Task: estimate the transition-state theory on optB88-vdW//r2SCAN+rVV10 result for the reaction MoF6 → MoF5* + F* at a full inhibitor layer of butylphosphonic acid (bound by BuPO3H2 + OH* → PC4H10O3* + H2O; 3.4 per nm²) on a-SiO2 with a surface OH coverage of 4.1 per nm² (cell footprint 1.45 nm², gas pressure set to 10 Pa) (remark: not checked against measurements; an unconfirmed saddle; one patch of a glass that a learned potential made; the product can fall back, so it assumes a further step that takes 1 s; the slab has a lower form; with estimated vibrations).
Answer: log10 of the net turnover frequency in s⁻¹ at 250 °C, neglecting competing reactions -15.5, log10 of the net turnover frequency in s⁻¹ at 400 °C, neglecting competing reactions -14.8 and log10 of the net turnover frequency in s⁻¹ at 550 °C, neglecting competing reactions -14.3

Q: What does B2GP-PLYP-D3(BJ)//ωB97X-D3(BJ) give for the gas-phase ion-pair formation e⁻ + SiF(OMe)3 → SiF(OMe)2⁺ + OCH3⁻ + e⁻ (remark: not checked against measurements)?
A: The thermochemical onset at 0 K is 10.62 eV.

Task: estimate the DFT-r2SCAN result for fcc Ir(100) capped with a thin melt-quenched Si3N4 layer (film areal density 47×10¹⁴ cm⁻², averaged over 2 structural models, A = 118 Å²) (remark: a learned potential made the layer).
Answer: mean interatomic distance of bonded Ir–N pairs linking added atoms and substrate 2.09 angstrom and mean interatomic distance of bonded Ir–Si pairs linking added atoms and substrate 2.62 angstrom

Task: estimate the r2SCAN+rVV10 result for the reaction H* + H* → H2(g) (recombinative desorption) at neighbouring atoms of two dimers in one row (Ge-H and Ge-H) on otherwise clean Ge(001)-2×1, strained by +1.5% in its plane (2.64 nm² cell) (remark: not checked against measurements).
Answer: energy of reaction to the separated products 1.04 eV, energy of reaction to the adsorbed products (desorption not included) 0.98 eV and desorption energy of the gaseous product 0.06 eV

Task: estimate the DFT-r2SCAN result for C on Si's site near the interface of HfO2/SiO2 on Si0.75Ge0.25(001) strained to Si (3.1 Å beneath interface 1 in Si0.75Ge0.25, upper (001) Si0.75Ge0.25–SiO2 interface) (remark: one site in one model; shallow levels aren't counted).
Answer: charge state stable throughout the band gap of Si0.75Ge0.25 0.00 e

Q: What does DFT-r2SCAN give for Ge on Si's site next to interstitial O in beta-Si3N4 [P63/m] (charge 0, atom: Ge with 4 N at 1.80 to 1.88 Å, part of the defect)?
A: The ground-state Bader charge of Ge is 2.18 e.

Task: estimate the PBEsol ΔSCF on r2SCAN+rVV10 geometries result for an I atom (in HfI3; bonded to Hf; one of 3 alike) of reacted HfI4 (split into HfI3 (on F) and I (on Hf)) on HfO2(-111) (monoclinic, fluorinated, F coverage 18.3 nm⁻²) (coverage 0.76 × 10¹⁴ cm⁻²) (remark: not checked against measurements; the surface is metastable, as it has a lower form; other products may be lower).
Answer: EB(I 3d5/2) − EB(I 3d5/2, I bonded to Hf in HfI4 gas) -1.19 eV

Task: estimate the G₀W₀@r2SCAN + r2SCAN relaxation energies result for Fe(i) in m-ZrO2 (remark: a lower state may be missing; less sure for a partly filled d or f shell; a charge may not be stable; the host's gap may be too narrow; not converged with the cell's size; not checked against measurements).
Answer: trap level Et − Ev (-/2-) 5.11 eV

Q: What does harmonic transition-state theory on rev-vdW-DF2 give for the surface reaction Mo(CO)(NO)_ads → Mo(CO)_ads + NO_ads over Mo(111) (remark: this method missed its lab check on barriers; only an estimate, as no saddle converged)?
A: The log₁₀ of the forward rate constant kf (s⁻¹) at 200 °C is 7.4, the log₁₀ of the forward rate constant kf (s⁻¹) at 300 °C is 8.4, the log₁₀ of the forward rate constant kf (s⁻¹) at 400 °C is 9.1 and the log10 of the reverse rate constant in s⁻¹ at 300 °C, per site at unit coverages is 10.0.

Q: What does DFT-r2SCAN give for an In atom (bonded to 5 O; to 6 O without the defect; 2.52 Å from the defect) at interstitial H (charge -1; as H on metal; nearest metals In at 1.8 Å, In at 2.5 Å, In at 2.9 Å, In at 3.2 Å and Zn at 3.3 Å) in amorphous indium gallium zinc oxide with an atomic ratio of In:Ga:Zn = 2:1:3 (remark: such values missed their lab check, which had only other elements; a learned potential made the glass; usually not the lowest form at this charge)?
A: The QCC C_Q for In-115 is -247 MHz and the EFG tensor asymmetry is 0.36.

Q: What does a mean-field microkinetic model on optB88-vdW//rev-vdW-DF2 (worse than guessing on published processes) give for thermal atomic layer deposition of Ni2Si on the Ni-terminated (100) surface of δ-Ni2Si (lattice parameters b < a < c) by sequential exposure to Ni(CH2CHCH2)2 and Si3H8 (doses: 10 Pa for 2 s then 100 Pa for 10 s, with 5 s purges) (remark: this model missed its lab check; growth from the precursor alone may be false; the precursor already loosens a ligand as it lands; the model has no sink for the precursor's carbon, so any that stays limits growth; saturation is unsure, as dense layers rebuild the surface; self-limited growth, off the film's composition, with solid C favoured)?
A: The net growth per cycle (GPC) of Ni at 100 °C is 2.8 atoms/nm² and the net growth per cycle (GPC) of Si at 100 °C is 5.5 atoms/nm².

Task: estimate the DFT-PBEsol result for wurtzite AlN with Ge on 12.5% of the cation sites and compensating vacancies on 4.17% of the cation sites (stress-free, one quasi-random Al40Ge6N48 cell) (remark: the same calculation in r2SCAN+rVV10 missed its lab check).
Answer: high-frequency dielectric constant perpendicular to the c axis 4.72 and ε∞,∥ 4.93

Q: What does PBEsol on HSE06 geometries give for Ge on Ga's site next to a vacancy of Ga in wurtzite GaN [P63mc] (charge +1, spin 3/2, about C1 symmetry, nucleus: Ga with 4 N at 1.92 to 1.97 Å, 5.18 Å from the atom with the most spin) (remark: the ground state is unsure)?
A: The ⁶⁹Ga quadrupole coupling constant is -10.8 MHz and the atomic spin population (Voronoi partitioning) is -0.002 electrons.

Task: estimate the r2SCAN+rVV10 result for layered hexagonal (held flat) Al0.67Sc0.33N with P on 8.33% of the anion sites (fully relaxed, single Al32Sc16P4N44 SQS).
Answer: effective CN of P 4.7 and mean bond distance of P to its bonded neighbours 2.345 angstrom

Task: estimate the rev-vdW-DF2 result for an adlayer of ZrCp on Si-terminated ZrSi2(021) (axes c < a < b) (0.92 nm² surface supercell).
Answer: work function at an adsorbate density of 1.1 nm⁻² 4.39 eV, adsorbate Bader charge, averaged over the adlayer, at 1.1 adsorbates/nm² 0.92 e, work function at an adsorbate density of 2.2 nm⁻² 4.11 eV, adsorbate Bader charge, averaged over the adlayer, at 2.2 adsorbates/nm² 0.85 e, work function at an adsorbate density of 3.3 nm⁻² 3.52 eV and adsorbate Bader charge, averaged over the adlayer, at 3.3 adsorbates/nm² 0.71 e

Task: estimate the r2SCAN-D4/SMD//B3LYP-D4 result for the aqueous Ga(OH)2(H2O)-NHGa(OH)2(H2O) + HF2⁻ reaction (Ga–N cleavage, GaN cluster model) (1 M etchant, 3 more waters treated explicitly, bond from the metal to the incoming group forms first) (remark: this method missed its lab check; includes the metal's uptake of water; the metal may hold too few waters; forms with a further bridge, which can be much lower, were left out).
Answer: Gibbs free energy of the product complex relative to the separated reactants at 25 °C -43.3 kJ mol⁻¹

Task: estimate the DFT-r2SCAN result for the v(As)-v(Ga) associate in CuAu-I ordered GaInAs2 [No. 115] (In and Ga in alternate (001) planes (the real alloy is mostly random), charge 0, atom: As with 1 Ga at 2.43 Å and 2 In at 2.58 to 2.59 Å, 2.2 Å from the defect).
Answer: ground-state Bader charge of As -0.54 e and As Bader charge variation ΔQ with respect to the perfect lattice 0.15 e

Task: estimate the r2SCAN+rVV10 result for the band of the bend of CH bonded to two C (mixed with the C-C stretch of CH bonded to two C; bend of CH bonded to two C and Cu; the 4th highest in wavenumber of 8 such; one mode per cell) at the reacting site after the step aniline → NHPh* + H* (aniline dissociates at a bond to H) on bare Cu(111) (0.9 nm² cell) (remark: such values missed their lab check in r2SCAN+rVV10; the product may have lower forms).
Answer: harmonic wavenumber 1075 cm^-1

Q: What does LAK on r2SCAN geometries give for 3C-SiC (space group F-43m) with 1.56% of the Si atoms replaced by Bi (7.6×10²⁰ cm⁻³) (neutral dopants in a periodic supercell, undoped r2SCAN lattice parameters, without SOC) (remark: not checked against measurements)?
A: The energy shift of the top of the valence band on doping, with the cores of the host atoms lined up is -0.028 eV, the unfolded spectral weight of the valence band maximum is 98 %, the Bi-projected weight of the valence-band edge is 0.7 %, the ΔE_CBM (doped minus undoped, host cores aligned) is -0.042 eV, the unfolded spectral weight of the conduction band minimum is 99 % and the CBM weight on Bi is 2.8 %.

Task: estimate the B2GP-PLYP-D3(BJ)//ωB97X-D3(BJ) result for the gas-phase dissociative electron attachment e⁻ + FeMe2 → FeMe + CH3⁻ (remark: not checked against measurements; spin-contaminated).
Answer: thermochemical onset at 0 K 2.83 eV

Q: What does B2GP-PLYP-D3(BJ)//ωB97X-D3(BJ) give for gaseous B(NH2)3 (name: triaminoborane)?
A: The vertical ionization potential is 9.08 eV.

Task: estimate the HSE06 on r2SCAN geometries result for an O atom (bonded to 3 In and 1 Zn; 2.99 Å from the defect) at an O vacancy holding one H (charge -1; as H on metal; the missing O was bonded to 2 In, 1 Ga and 1 Zn; nearest metals Ga at 1.8 Å, Zn at 1.9 Å, In at 2.3 Å, In at 3.5 Å and In at 3.6 Å) in amorphous InGaZnO4 (cooled at 270 K/ps) (remark: such values missed their lab check; a learned potential made the glass; metals trap two of the electrons, and in HSE06 such forms are almost never as stable as charge +1; includes a lasting rearrangement of the glass).
Answer: ¹⁷O quadrupole coupling C_Q (eQV_zz/h) 3.83 MHz

Task: estimate the rev-vdW-DF2 result for cyclo[CH2CH2CH2CHCH] adsorbed on Ni/Si-terminated NiSi(010) (axes b < a < c) (remark: this method missed its lab check on binding energies).
Answer: G_ads (harmonic), 10 Pa, 200 °C -0.56 eV, G_ads (harmonic), 10 Pa, 300 °C -0.27 eV and G_ads (harmonic), 10 Pa, 400 °C 0.01 eV

Q: What does HSE06 (partly with r2SCAN force constants) + T-matrix and Boltzmann transport give for Ta on Al's site in zinc-blende AlAs [F-43m] (neutral, 2 unpaired electrons, 1e20 defects/cm³) (remark: the same calculation in r2SCAN missed its lab check; leaves out scattering by the defect's spin or reorientation)?
A: The lattice thermal conductivity κL at 300 K in the mass-only approximation for defect scattering is 32.8 W/mK and the κL (300 K, defect IFC perturbation only) is 56.7 W/mK.